With hybrid DFT (HSE06), we obtain for YCo2NiGa4 in R-3m (-1.5% uniaxial strain along [0001], other dimensions held) a calculated band gap of 0.0 eV.
With DFT (PBEsol), we obtain for BaLaPd2P2 in P-3m1, #164 a calculated band gap of 0.0 eV.
Calculations on C4H4Cl2 in P-1, #2 with rVV10 yield a calculated band gap of 2.4 eV.
Calculations on HfSn2PtS8 in C2/m, #12 with hybrid DFT (HSE06) yield a calculated band gap of 1.6 eV.